DFT results

With DFT (PBEsol), we obtain for rhombohedral TaNbCN (11-20) (space group R-3m) (4.7 Å thick) a surface energy of 3.10 J/m2. Calculations on wurtzite InSb (11-20) (space group P63mc) (9.2 Å thick) with DFT (PBEsol) yield a mean distance to the nearest neighbour of 2.803 Å, a distance between the film's outermost nuclei of 7.444 Å and a shortest distance between two atoms of 2.789 Å. With rVV10, we obtain for an isolated sheet of monoclinic H4FeMnO4 (space group P2/m) (1L) (remark: not the ground state) a height between the outermost atoms of 4.055 Å, a lattice constant a of 3.297 Å and a lattice constant b of 5.736 Å. With revPBE+D3(BJ), we obtain for Al replacing Si (Al_Si) (site 3 of 4) in monoclinic SnSi4Ge5 (space group Cm) (substituted fraction x = 1/12) a calculated widest gap near the Fermi level of 0.452 eV and a calculated gap between filled and empty levels of 0.000 eV.